Calculated properties

Compound	Case	Method	Remark	Result
F-43m ZnSe host with antimony incorporated at 3.12% of the selenium lattice positions (6.9×10²⁰ cm⁻³)	periodic array of neutral dopants, at the undoped r2SCAN lattice, site symmetry -43m, no spin-orbit coupling	TASK on r2SCAN geometries	not checked against measurements; another form is close in energy, and other methods may prefer it; its carriers are neither clearly free nor bound; the valence band edge is ill-defined	doping-induced shift of the lowest level of the split valence band edge (minority spin) -0.221 eV; spectral weight of the lowest VBM-derived level (minority spin) 56 %; ΔE on doping, 2nd-lowest split VBM level (minority spin) 0.525 eV; spectral weight of the second-lowest VBM-derived level (minority spin) 43 %
ZnO:Mn (P63mc, [Mn] = 2.6×10²¹ cm⁻³, 6.25% of Zn sites)	periodic array of neutral dopants, at the undoped r2SCAN lattice, no spin-orbit coupling	TASK on r2SCAN geometries	not checked against measurements; the valence band edge is ill-defined	majority-spin VB edge shift (doped − undoped), lowest split level -0.186 eV; spectral weight of the lowest level of the split valence band edge (majority spin) 11 %; majority-spin VB edge shift (doped − undoped), second-lowest split level -0.112 eV; majority-spin spectral weight of the second-lowest level of the split valence band edge 54 %; shift on doping of the third level from the bottom of the split valence band edge, spin majority 0.940 eV; spectral weight of the third-lowest component of the split valence band edge, spin majority 27 %